Calculated properties

Compound  Symmetry  System  Method  Remark  Substitution energy [eV]
GaNiV4C2  No. 187  Si-for-Ga substitution (Si(Ga)), 1 in 4  TM  doubtful: it includes the strain energy of another functional's geometry  -0.1
Ac2NOCl  No. 156  Br-for-Cl substitution (Br(Cl)), 1 in 9  PBEsol  -  0.4
SnNbS2Se2  No. 164  Bi-for-Sn substitution (Bi(Sn)), 1 in 4  r2SCAN+SOC  doubtful: it includes the strain energy of another functional's geometry  1.8
InYMg  No. 157  Cd-for-Mg substitution (Cd(Mg)), 1 in 9  r²SCAN  doubtful: it includes the strain energy of another functional's geometry  -0.1
CuMn2Sn2  P2/c  Bi substituting for Sn (6-fold site), 1 in 12  HSE06  doubtful: it includes the strain energy of another functional's geometry  0.2
FrMnBr3  P63/mmc  Cl substituting for Br, 1 in 18  r²SCAN  not the ground state  -0.4
orthorhombic ZnSiN2  No. 33  Rh-for-Zn substitution (Rh(Zn)), 1 in 8  r²SCAN  -  3.5
Cd7Se2Te5  No. 160  Zn-for-Cd substitution (Zn(Cd)) (site 4 of 7), 1 in 21  PBEsol  -  0.2